First-principles data

N12 gives Sc₃Ti₅N₈ (R3̄m) (-2% uniaxial strain along [1-100]) a N(E) within ~0.4 eV of EF of 0.372 states/eV per atom.
r2SCAN-L predicts that Pb₂SnNb₃O₉ (Cmmm) (+2.25% shear strain between [100] and [001]) has a N(E) within ~0.4 eV of EF of 0.377 states/eV per atom.
PBEsol predicts that WNi₇ (P6̄m2) (-1.5% uniaxial strain along [1-100]) has a volume per atom of 10.9 A^3/atom.
PBEsol predicts that Ba2CoMoO6 (Fm-3m) has a K0 of 151 GPa.
EAM (force field) predicts that CoNi₂Pd (P4/mmm) (+1% biaxial strain in the (001) plane) has a volume per atom of 12.2 A^3/atom.
PBEsol gives Li6AsSb (P-6m2) a K0 of 32 GPa.
r2SCAN gives TiTaCr (Imma) a lattice parameter a of 4.855 angstrom, a cell length b of 5.308 angstrom, a cell length c of 7.097 angstrom, a crystal density of 10.20 g/cc and a mean distance to the closest neighbouring atom of 2.618 angstrom.
r2SCAN predicts that BaNb₂O₆ (barium metaniobate) (Pmma) (remark: doubtful) has a hole effective mass (harmonic mean over directions) of 2.113 m0.
r2SCAN+rVV10 gives Ni₆Al₅Si (Cmmm) a N(E) within ~0.4 eV of EF of 0.375 states/eV per atom.
HSE06+D3 gives C7H6N2 (P21) (at 0.5 GPa) a calculated min. direct gap of 4.499 eV.
PBEsol predicts that Ba2SnZr3O9 (P4/mmm) has a CBM effective mass of 0.97 m0.
LAK gives GaAl₄N₂P₃ (I4̄m2) a calculated min. direct gap of 0.537 eV.
LDA predicts that WMo15 (Pm-3m) has a N(E) within ~0.4 eV of EF of 0.669 states/eV per atom.
r2SCAN gives CaO₆Cl₂ (C2/c) a crystal density of 2.707 g/cc, a mean distance to the closest neighbouring atom of 1.605 angstrom, a lattice parameter a of 11.13 angstrom, a cell length b of 7.533 angstrom, a cell length c of 7.690 angstrom and an interaxial angle β in the conventional cell of 128.0 °. As measured, CaO6Cl2 (monoclinic) has a density of 2.711 g/cm³.
r2SCAN predicts that MnCoZrSi₂ (I4̄m2) has a magnetic moment of 0.90 μB/atom.
PET-OMAD-S (machine-learned potential) gives HfTaAg (P4/nmm) a K0 of 134 GPa.
r2SCAN gives YIn3AlN5 (R3m) a CBM effective mass of 0.13 m0.
r2SCAN gives Y₄GeBiSe₂ (P2/m) a N(E) within ~0.4 eV of EF of 0.269 states/eV per atom.
PBEsol predicts that Na₃MoO₄ (I4̄2m) (on the lattice of Na3CrO4) has a calculated bandgap of 0.44 eV.
HSE06 predicts that Mg₄Pt₂GaSn (P6̄m2) (-0.5% uniaxial strain along [1-100]) has a calculated bandgap of 0.00 eV.
PET-OMat-S (machine-learned potential) gives ZnY₂Pd₃ (P4/mmm) (+2% biaxial strain in the (001) plane) an energy difference ΔE with respect to the unstrained lattice of 4.666 meV atom⁻¹ and an average in-plane stress (tensile positive) of 1.937 GPa.
HSE06 predicts that Pd₂Rh₂Cu (Cmcm) has a N(E) within ~0.2 eV of EF of 0.992 states/eV per atom.
r2SCAN predicts that OsTlBr6 (R-3m) (-1.5% uniaxial strain along [11-20]) has a magnetic moment of 0.00 μB/atom.
r2SCAN+rVV10 gives Mg₄IrPtAl₂ (P6̄m2) (remark: doubtful: it includes the strain energy of another functional's geometry) a ΔEf of -0.65 eV atom⁻¹.